DFT results

- monoclinic Pd$_2$TeS$_3$ (space group P2$_1$): HSEsol theoretical band gap 0.00 eV
- FePdNi2 (space group P4/mmm): r2SCAN density of states within about 0.4 eV of the Fermi energy 0.659 states/eV per atom, spin polarization near the Fermi level -60.15 %, highest spin magnetic moment among all atomic sites 3.308 μB
- monoclinic Mg$_6$SeTe$_5$ (space group Cm): PBEsol mean atomic volume 32.1 Å^3/atom
- Cd5MgS5Se (space group P31m), (10-10) surface, 18.6 Å film: r2SCAN mean nearest-neighbor separation 2.496 Å, film thickness measured between the outermost atomic centers 17.05 Å, minimum nearest-neighbour distance 2.422 Å
- pyrite-type PdSe$_2$, antimony substitutional on selenium (SbSe), 1 in 16: rVV10 density of states within about 0.4 eV of the Fermi energy 0.550 states/eV per atom
- rock-salt InN: WC density of states within about 0.4 eV of the Fermi energy 0.049 states/eV per atom
- tetragonal BaNiS$_2$ (space group P4/nmm), aluminum substitutional on nickel (AlNi), 12.5% Al: PBE density of states within about 0.4 eV of the Fermi energy 0.510 states/eV per atom
- orthorhombic GeSnO$_4$(0 1 0) surface (space group Cmmm), 10.0 Å film: PBEsol theoretical E$_g$^dir 0.607 eV